Computed values

PBEsol on HSE06 geometries gives substitutional N on the O site paired with substitutional Al on the Si site in HfSiO₄ [#141] (charge state +3, total spin 1/2, approximate point group C1) a total net spin on aluminum atoms of 0.00 electrons, a total net spin on hafnium atoms of 0.04 electrons, a total net spin on nitrogen atoms of 0.67 electrons, a total net spin on oxygen atoms of 0.29 electrons and a total net spin on silicon atoms of 0.00 electrons.

DD-RSH-CAM gives substitutional Pb on the Cd site in wurtzite CdSe [#186] a no-phonon line energy for electron trapping by the defect in charge state +1 of 1.11 eV, a reorganization energy for electron capture by the q = +1 defect of 0.41 eV, an avg. phonon energy (e⁻ capture at q = +1) of 22 meV, a lower bound on the Huang–Rhys factor S for electron capture in charge state +1 of 19.0, a classical electron capture barrier for charge state +1 of 0.30 eV and an E_em (radiative e⁻ capture, initial charge +1) of 0.70 eV.

r2SCAN+rVV10 gives the reaction O-H* + SiCl4 → O-SiCl3* + HCl (first ligand exchange) on hydroxylated β-Ga₂O₃(010) (5.8 terminal OH nm⁻², 5.8 bridging OH nm⁻²) (simulation cell of area 1.37 nm²) a net change over the step in the simulation cell's out-of-plane dipole (positive outwards, initial surface to final surface, any gas-phase product removed) of -0.41 e Å.

HISS predicts that a Si dangling bond with three N back-bonds where Sb replaces the Si, near the Si₃N₄/Al₀.₂₅Ga₀.₇₅N interface on the polar faces (interface 2 between Al₀.₂₅Ga₀.₇₅N (N face, (000-1)) and amorphous Si₃N₄, 5.1 Å into the Si₃N₄) (remark: one site in one model; a metastable level in HSE06; involves a charge at which the stack's own anions bond to each other; the same calculation in HSE06 missed its lab check) has a thermodynamic charge transition level ε(+2/+1) referenced to the Al₀.₂₅Ga₀.₇₅N valence band maximum of 1.71 eV.

r2SCAN predicts that S_Si at the 60° perfect dislocation in Si [#227] (Burgers vector 1/2⟨110⟩, line along ⟨110⟩, glide plane (111), core structure: glide set, with a 5/7 ring and its core atoms paired along the line, one defect per 15.4 Å of line) has a d_NN(S), bulk, q = +1 of 2.44 Å, a Löwdin partial charge of S in the bulk for the +1 charge state of -0.08 e and a Hirshfeld magnetic moment of S in the bulk in charge state +1 of 0.06 Bohr magnetons.

HISS predicts that an Al vacancy paired with substitutional Sc on the Al site in 2H-AlN (N↑ − N↓ equivalent to 2 μB at q = +1 and 3 μB at q = 0, higher-lying local minimum at q = 0) (remark: the spin is unsure; may be a broken-symmetry spin state; the pair isn't bound at some charges; the carrier changes its orbital on the way; such barriers missed their lab check, and real ones can be far lower) has a classical hole trapping barrier from configuration-coordinate potential energy curves, defect charge 0 before capture of 0.21 eV and a Marcus barrier height for hole trapping at the defect with charge 0 of 0.29 eV.

HSE06-D3(BJ)//r2SCAN+rVV10 gives the reaction O-H* + BCl3 + H2O → O-BCl2* + HCl + H2O (first ligand exchange) on α-cristobalite SiO₂(101) surface with 4.9 single silanol groups/nm² (simulation cell of area 1.63 nm²) a calculated gap between the highest occupied and lowest unoccupied levels of the unreacted thin slab (surface states included) of 7.75 eV, a slab HOMO energy vs. vacuum before reaction of -9.19 eV, a lowest unoccupied eigenvalue of the slab prior to the step (E_vac = 0) of -1.44 eV, a calculated thin-slab band gap including surface states after the reaction and removal of any gaseous product of 7.54 eV, an E_HOMO − E_vac of the slab after the reaction step with any gaseous product removed of -9.03 eV and an E_LUMO − E_vac of the slab after reaction, with any gaseous byproduct removed of -1.49 eV.

PBE0-D3(BJ)//ωB97X-D3(BJ) predicts that the gas-phase reaction HfI4 + Si(OH)(CH3)(OSiH3)2 → Hf(OSi(CH3)(OSiH3)2)I3 + HI (second reactant: a molecular model of a silanol beside a methyl; surface modeled: a low-k organosilicate) (remark: not checked against measurements; another of the model's groups binds in the highest saddle, which may lie too low) has a H(TS) − H(separated reactants) at 298 K on the singlet (S = 0) surface of -23.7 kJ/mol.

r2SCAN+rVV10 gives cleavage fracture on (0001) planes in MoSe₂ [#194] (2H) (remark: this method missed its lab check; leaves out plastic flow and lattice trapping) a critical mode-I stress intensity factor from the Griffith criterion of 0.132 MPa m^0.5.

r2SCAN predicts that Al on Hf's site next to Ti on Hf's site in HfZrO4 [Pc] (polar orthorhombic phase, Hf and Zr in alternate (001) planes, charge -1, atom: Al with 6 O at 1.89 to 2.15 Å, part of the defect) has a QTAIM atomic charge of Al in the ground state of 2.52 e.

DD-PBE0 on HSE06 geometries gives substitutional vanadium on the Si site paired with substitutional P on the C site in 4H-SiC [#186] (4H polytype, charge 0, spin 1, on the quasi-cubic site of C and the quasi-cubic site of Si, about C3v symmetry, nucleus: P with 3 Si at 2.15 to 2.16 Å and 1 V at 2.28 Å, part of the defect, 2.28 Å from the atom with the most spin) (remark: the isotropic part lacks core polarization) an isotropic component of the phosphorus-31 hyperfine tensor of -69.2 MHz and a ³¹P anisotropic hyperfine coupling constant b (A∥ = a + 2b) of -0.47 MHz.

RPBE predicts that W on Al sites at the coincidence-matched interface of N-terminated wurtzite AlN(000-1) with Al₃Sc(111) (1 solute per 1.16 nm², 4:13 surface unit cell match, twist angle 13.9°, AlN strain 3.2% and 3.2%) (remark: the same calculation in r2SCAN missed its lab check; an idealized interface, with no sites tried inside the AlN; the conductor would break within itself first; the fracture surfaces are metastable) has a Rice-Wang change in work of separation per solute atom, solute on the Al₃Sc fracture surface (negative if embrittling) of 0.73 eV.

r2SCAN+rVV10 gives a C atom (bonded to 2 H, O and C) of intact adsorbed EtOH on HfO₂(001) (monoclinic, fluorinated, bridging F: 7.6 nm⁻²) (at a coverage of 0.95/nm²) (remark: one of several forms of this termination; the surface is metastable, as it has a lower form) a C-H bond distance of 1.09 Å, a C-O bond distance of 1.45 Å, a carbon–carbon bond length of 1.51 Å and a height above the topmost non-hydrogen atom of the adsorbate-free surface of 1.8 Å.

optB88-vdW//rev-vdW-DF2 gives AlH3(N(CH3)3) adsorbed on Mo(110) precovered with 3.6 N(CH3)2 per nm² (1.12 nm² cell) (remark: the same calculation in rev-vdW-DF2 missed its lab check on clean surfaces; the layer rearranges into a higher form than its reference, and a lower one may exist; it may split as it lands; an adsorbed state may be short-lived) a coverage-induced change in adsorption energy from the clean surface (positive if weaker) of 1.23 eV.

RPBE predicts that Ti in place of Al at the Σ = 9 (221) symmetric tilt grain boundary (tilt axis [1-10]) in CsCl-type RuAl (one impurity atom per 0.80 nm²) (remark: not checked against measurements; the fracture surfaces are metastable) has a Δ(2γ_int) per solute atom in the Rice-Wang model, solute at its most stable site on either fracture surface (negative = embrittling) of -0.05 eV.

ωB97M-V/SMD//B3LYP-D4 predicts that aqueous-phase Si–H scission by NH₂O⁻ in the Si(SiH₃)₂(OH)-H cluster model of Si (3 added explicit waters, c(etchant) = 1 mol/L, along the associative path) (remark: this method missed its lab check) has an electronic energy of the reactant complex relative to the isolated reactants of -82.9 kJ/mol, an electronic energy of the first transition structure (Si–O formation accompanied by H transfer) measured from the reactants at infinite separation of -58.6 kJ/mol, an electronic energy of the adduct intermediate relative to the separated reactants of -77.8 kJ/mol, an electronic energy of the second transition state relative to the separated reactants (Si-H breaks and 2 H transfers) of -18.0 kJ/mol and a ΔE_elec of the product complex vs. separated reactants of -122.8 kJ/mol.

transition-state theory on rev-vdW-DF2//r2SCAN+rVV10 gives the reaction W(CO)5* → W(CO)4* + CO* (further dissociation; following W(CO)6 → W(CO)5* + CO*; the grafted W is bonded to three Co of the surface) on clean Co(0001) (surface supercell of 0.84 nm²) (remark: not checked against measurements; the saddle may be that of another motion) a log₁₀ of the first-order rate constant for crossing the barrier from the start of the path, in s⁻¹, at 100 °C of 7.1, a log₁₀ of the first-order rate constant for crossing the barrier from the start of the path, in s⁻¹, at 200 °C of 8.4, a log₁₀ of the first-order rate constant for crossing the barrier from the start of the path, in s⁻¹, at 300 °C of 9.3 and a log₁₀ of the first-order rate constant for crossing the barrier from the start of the path, in s⁻¹, at 400 °C of 9.9.

r2SCAN+rVV10 gives the reaction B-N + H2S → B-SH + H-N of one molecule with one B-N bond in sp²-bonded amorphous BN (bond selected as typical, B–N distance 1.42 Å, first shell of 3 N for the attacked B and 3 B for the leaving N, B–N–B angles involving the bond 102°, 115°) (remark: this method missed its lab check on reaction energies; the glass is a bond-switching model; the attacked bond doesn't fully break) a free energy change of the reaction at 25 °C with every gaseous species at 1 bar of 1.44 eV, a free energy change of the reaction at 400 °C with every gaseous species at 1 bar of 2.12 eV and a free energy change of the reaction at 900 °C with every gaseous species at 1 bar of 2.99 eV.

r2SCAN predicts that an In atom (bonded to 6 O at 2.08 to 2.33 Å) in amorphous In2O3 (defect-free, quenched sample 6) (remark: such values missed their lab check, which had only other elements; a learned potential made the glass) has a ¹¹⁵In quadrupole coupling C_Q (eQV_zz/h) of -198 MHz and an asymmetry η_Q of the quadrupole coupling tensor of 0.85.

DD-r2SCAN + one-dimensional multiphonon theory with HSE06 coupling predicts that a substitutional S impurity paired with a substitutional Al impurity in α-Ge (μ_tot(q = +1) = 0 μB, μ_tot(q = 0) = 1 μB) (remark: depends on the cell's size; other routes probably dominate; such values missed their lab check badly, and real capture can be far faster) has a hole capture cross section by direct multiphonon emission at 300 K for the defect in charge state 0 of 1.6e-24 cm².

BEEF-vdW on rev-vdW-DF2 geometries gives an ordered monolayer of the carboxylic acid C13H26O2 (R-COOH → RCOO* + H*, R = dodecyl, H* on a surface anion) on bare wurtzite ZnO(10-10) (packing density 3.98 molecules/nm², 2 per supercell) (remark: this kind of calculation missed its lab check; such changes were mostly too negative) a ΔΦ (vacuum level shift, no band bending) of -0.51 eV.

HSE06 on r2SCAN geometries predicts that an O atom (bonded to 1 In and 2 Ga at 1.86 to 2.15 Å) in amorphous In-Ga-Zn oxide (In:Ga:Zn = 3:2:1) (defect-free, quenched sample 8) (remark: such values missed their lab check; a learned potential made the glass) has a ¹⁷O C_Q of 6.24 MHz.

harmonic transition-state theory on rev-vdW-DF2 gives the surface step NH₃* + I* → NH₂* + HI* on the Al/Cu-terminated (001) surface of η2-CuAl, indexed with b < c < a (remark: this method missed its lab check on barriers; a lower minimum lies just before the saddle) a log10(k_f/s⁻¹) at 200 °C, per site at unit coverages of -5.4, a log10(k_f/s⁻¹) at 300 °C, per site at unit coverages of -2.0 and a log10(k_f/s⁻¹) at 400 °C, per site at unit coverages of 0.4.

HSE06 on r2SCAN geometries predicts that a Ga atom (bonded to 4 O; 2.96 Å from the defect) at an O vacancy with one H 2.4 Å away (charge -1; as H on metal; the missing O was bonded to 1 In, 1 Ga and 2 Zn; the metals nearest to the vacant site are Zn at 1.5 Å, Zn at 1.6 Å, In at 2.0 Å, Ga at 3.0 Å and Ga at 3.6 Å) in amorphous In-Ga-Zn oxide (In:Ga:Zn = 1:1:2) (remark: such values missed their lab check; a learned potential made the glass; it may ionize in a larger cell; metals trap two of the electrons, and in HSE06 such forms are almost never as stable as charge +1; includes a lasting rearrangement of the glass) has a ⁷¹Ga quadrupolar coupling constant C_Q of 33.8 MHz.

HSE06 gives Ga on Si's site near the interface of amorphous SiO2 on amorphous InGaZnO4 (model 2) (2.8 Å into the amorphous SiO2 from interface 1, at a site bonded to 4 O) (remark: one site in one model; a metastable level; this method missed its lab check) a (0/-1) charge transition level above the VBM of amorphous InGaZnO₄ of 0.65 eV, a depth of the (0/-1) defect level below the conduction band edge of amorphous InGaZnO₄ of 1.97 eV, a (0/-1) charge transition level above the VBM of amorphous SiO₂ of 1.97 eV and a depth of the (0/-1) defect level below the conduction band edge of amorphous SiO₂ of 5.50 eV.

r2SCAN+rVV10//rev-vdW-DF2 predicts that the loss of one I atom from adsorbed CH₃CH₂I to the Rh(111) surface, leaving C₂H₅* and I*, at a CO precoverage of 9.9 per nm² (A = 1.01 nm²) (remark: the same calculation in rev-vdW-DF2 missed its lab check on clean surfaces' barriers; any barrier to entering the layer is left out; the slab's lower magnetic state isn't used) has an apparent activation energy relative to the gas-phase reactant of -0.30 eV.

r2SCAN + Landauer transport gives the Mg-containing (21-31) twin boundary (TB) in HCP Ru (substitutional at Ru site, 3.21 solute atoms/nm²) (remark: this method missed its lab check on pure metals' clean boundaries; the solute changed the boundary's structure; may not be converged) an impurity-induced excess boundary resistance (resistance × area) of 0.199 fΩ m², a RA product of 0.966 fΩ m², an average reflection probability R of 59.4 % and an areal Landauer conductance of 0.6149 ×10¹⁵ S/m².

rev-vdW-DF2 gives the reaction Rh(C₂H₄)₂* → Rh(C₂H₄)* + C₂H₄* on Al/Rh-terminated RhAl(110) precovered with 5.9 AlCl per nm² (A = 1.01 nm²) (remark: this method missed its lab check on clean surfaces' barriers; an adsorbed state may be short-lived; the barrier may be too high, as the path starts above the reactants' lowest state; the layer rearranges into a higher form than its reference, and a lower one may exist; the barrier may be too low, as DFT didn't follow the whole path) a reverse barrier referenced to the products adsorbed separately of 3.50 eV.

rev-vdW-DF2//r2SCAN+rVV10 predicts that BCl₃ adsorbed at the bare (001) face of monoclinic ZrO₂ (molecular adsorption, coverage 0.93 nm⁻²) (remark: not checked against measurements; the surface is metastable, as it has a lower form; at best metastable, as a reacted form is lower in r2SCAN+rVV10; a bond of the surface opens) has an E_ad (negative values indicate attraction to the surface) of -2.64 eV.

TASK on r2SCAN geometries gives ZnSe (F-43m) with a substitutional arsenic concentration of 1.4×10²¹ cm⁻³ (6.25% of the selenium sublattice) (neutral dopants arranged periodically, fixed undoped r2SCAN cell, without spin-orbit interaction) (remark: not checked against measurements) a calculated E_g (undoped host) of 2.808 eV.

r2SCAN+rVV10 gives the reaction Al* + F* + Si(CH3)3(OCH3)(g) → Al(OCH3)* + SiF(CH3)3(g) at a top Al atom (originally bonded to 3 F and 3 O) on fluorinated alpha-Al₂O₃(0001), 10.2 F/nm² (with surface reconstruction, 1.37 nm² surface cell) (remark: not checked against measurements; the surface has many rebuilt forms, and lower ones may exist) a reaction energy for uptake of the ligand of -1.05 eV.

transition-state theory on PBEsol with r2SCAN+rVV10's prefactor gives an individual Al adatom on Ta(110) at +1.5% (tensile) in-plane biaxial strain (remark: not checked against measurements) a rate constant k_hop(25 °C) per path, easiest direction of 120000 s⁻¹, a rate constant k_hop(100 °C) per path, easiest direction of 4.1e+06 s⁻¹, a rate constant k_hop(250 °C) per path, easiest direction of 2.3e+08 s⁻¹ and a rate constant k_hop(400 °C) per path, easiest direction of 2.2e+09 s⁻¹.